At the r2SCAN meta-GGA level, H interstitial in amorphous In-Al-Zn-O (In:Al:Zn = 3:1:2) (Zn–H–Zn bridge in charge state 0, bonds of 1.62 and 1.69 Å, min. H···O separation 2.19 Å) (remark: a learned potential made the glass) shows a Bader charge of H of -0.21 e.